Computed values

According to DFT-r2SCAN, a vacancy of O next to a vacancy of Si in alpha-quartz SiO2 [P3221] (net spin 1 μB at charge -1 and 0 μB at charge -2) (remark: it has rearranged away from the named sites; this method missed its lab check) has a transition level above valence band (-1/-2) of 3.05 eV and a transition level below conduction band (-1/-2) of 3.56 eV.